{"formula": "methylated a-SiO₂ (SiOCH model) with 2.8 Si-CH₃ and 1.4 OH per nm²", "case": "trichloro(cyclopentadienyl)hafnium adsorbed, 1.45 nm² supercell, gas pressure 10 Pa", "xc": "transition-state theory on r²SCAN+rVV10", "remark": "not checked against measurements; one patch of a glass that a learned potential made; the slab may have a lower form", "log10 of the equilibrium fractional coverage by the intact molecule, ignoring reactions (250 °C)": -8.0}